First-principles data

tetragonal PdZrHf (No. 107) by DFT (r2SCAN) => interband ε2 (3 eV) 16, interband ε2 (5 eV) 13
triclinic C12H12F4O8Zn (No. 2) by r2SCAN+rVV10 => mean Bader charge (Zn) 1.42 e, mean Bader charge (H) 0.25 e, mean Bader charge (C) 0.67 e, mean Bader charge (O) -1.22 e, mean Bader charge (F) -0.68 e
cubic ZnHgRb2F6 (No. 225) by r2SCAN shifted to the HSE06 gap => onset of direct absorption at 10 per μm 5.91 eV, direct absorption at 589 nm 0.00 per μm, efficiency of an ideal solar cell 0.5 μm thick by direct absorption 0.0 %
tetragonal ReTl2OCl5 (No. 107) by r2SCAN+rVV10 shifted to the HSE06 gap => refractive index at 589 nm (across c) 2.12, refractive index at 589 nm (along c) 2.21
tetragonal Pt5TiSc4 (No. 123) by DFT (r2SCAN) => states at Fermi level with spin-orbit coupling 0.73 per eV per atom, cohesive energy with spin-orbit coupling 5.83 eV/atom
hexagonal CoFe3Sc2 (No. 194) by DFT (r2SCAN) => states at the Fermi level per eV per atom of its element (Sc 3d) 0.30, states at the Fermi level per eV per atom of its element (Fe 3d) 0.29, states at the Fermi level per eV per atom of its element (Co 3d) 0.17
V5Ru6Si (P2/m) by DFT (r2SCAN) => elastic constant (C46) 11.2 GPa
cubic SnCo4S8 (No. 216) by DFT (r2SCAN) => bulk over shear modulus 2.03, longitudinal sound speed 5.55 km/s, transverse sound speed 3.03 km/s, mean sound speed 3.38 km/s, Debye temperature 385 K, minimum lattice thermal conductivity 0.95 W/(m K)
tetragonal YLaCa2 (No. 99) by DFT (r2SCAN) => formation energy 0.05 eV per atom
cubic AlInCs2Cl6 (No. 225) by r2SCAN+rVV10 => energy above hull 48 meV/atom, cohesive energy 3.51 eV/atom, density 3.45 g/cm³
C15H11NS (Cmc21) by r2SCAN+rVV10 => distance to the next valence band 0.36 eV
InSnBr3 (R-3) by hybrid DFT (HSE06) => calculated least direct gap 3.13 eV, calculated band gap with spin-orbit coupling 2.90 eV, calculated least direct gap with spin-orbit coupling 3.09 eV
trigonal AgRbSeCl6 (No. 149) by r2SCAN+rVV10 => mean Bader basin volume (Rb) 28.8 Å³, mean Bader basin volume (Ag) 19.7 Å³, mean Bader basin volume (Se) 13.6 Å³, mean Bader basin volume (Cl) 32.4 Å³
rhombohedral CsIClF (No. 160) by r2SCAN+rVV10 => mean Bader charge (Cs) 0.88 e, mean Bader charge (I) 0.45 e, mean Bader charge (Cl) -0.61 e, mean Bader charge (F) -0.72 e
hexagonal Ni3CaSi2 (No. 191) by DFT (r2SCAN) => bulk modulus 141 GPa
monoclinic Rb3Sb2Br9 (No. 14), 121Sb Mössbauer resonance by r2SCAN+rVV10 => mean isomer shift against InSb -8.76 mm/s